Calculated properties

Within r2SCAN+D3(BJ), Ti-site Hf (HfTi) (site 2 of 2) in Ru₂TaTi (Cmmm, orthorhombic) (1 in every 6 substituted) is found to have a DOS near E_F (about ±0.4 eV) of 0.939 states/eV per atom.